Calculations on orthorhombic VCe2RaO5 [Immm, orthorhombic] with r²SCAN+U yield a Ce-projected spin moment magnitude from a calculation with spin-orbit coupling of 0.90 μB and a V-projected spin moment magnitude from a calculation with spin-orbit coupling of 1.95 μB.